DFT results

clean Cu(111) surface after addition of 18.2 S/nm², recoil ejection of S from the surface, kick along the outward normal to the S atom, which has 3 S-Cu bonds to the surface and is outermost, 0.66 nm² cell at 0 K | RPBE on r2SCAN geometries (remark: the same calculation in r2SCAN missed its lab check on differences between elements' cohesive energies) | frozen-atom removal energy (to take neutral S far away with every atom frozen): 3.97 eV
fluorinated monoclinic HfO2(001) with 7.6 bridging F per nm², then modified by replacing O with 2 F at 5.7 per nm², recoil ejection of HfF from the surface, kick along the outward normal to the group HfF as a whole, which has 2 Hf-O and 5 Hf-F bonds to the surface and whose Hf lies 1.61 Å below the highest atom, 1.06 nm² cell at 0 K | HSE06 on r2SCAN geometries (remark: not checked against measurements) | frozen-atom removal energy (to take neutral HfF far away with every atom frozen): 21.70 eV
zinc-blende ZnS(110), with one H2S for each top Zn, a third of them split into SH and H, recoil ejection of Zn(SH) from the surface, kick along the outward normal to the group Zn(SH) as a whole, which has 3 Zn-S bonds to the surface and whose Zn lies 2.71 Å below the highest atom, 1.22 nm² cell at 0 K | HSE06 on r2SCAN geometries (remark: not checked against measurements) | frozen-atom removal energy (to take neutral Zn(SH) far away with every atom frozen): 4.99 eV
α-cristobalite SiO2(101) with 4.9 F per nm², after adding 1.2 HF per nm², recoil ejection of H2O from the surface, kick along the outward normal to the group H2O as a whole, which has no covalent bonds to the surface and whose O lies 0.46 Å below the highest atom, 1.63 nm² cell at 0 K | RPBE on r2SCAN geometries (remark: not checked against measurements) | frozen-atom removal energy (to take neutral H2O far away with every atom frozen): -0.07 eV
Mo(110), with half a layer of O in threefold hollows (2×1), then modified (added F: 7.2 per nm²), recoil ejection of MoO from the surface, kick along the outward normal to the group MoO as a whole with ligands that it shared with its neighbours, which has 10 Mo-Mo, 1 Mo-F, 1 Mo-O and 2 O-Mo bonds to the surface and whose Mo lies 1.42 Å below the highest atom, 1.12 nm² cell at 0 K | r²SCAN (remark: this method missed its lab check on differences between elements' cohesive energies) | frozen-atom removal energy (to take neutral MoO far away with every atom frozen): 10.75 eV
dimerized Si(100) (2×1) carrying 1.7 Br atoms/nm² on former H sites of an adlayer of one H per dimer atom, recoil ejection of SiBr from the surface, kick along the outward normal to the group SiBr as a whole, which has 3 Si-Si bonds to the surface and whose Si lies 2.08 Å below the highest atom, 1.18 nm² cell at 0 K | r²SCAN (remark: this method missed its lab check on differences between elements' cohesive energies) | frozen-atom removal energy (to take neutral SiBr far away with every atom frozen): 6.41 eV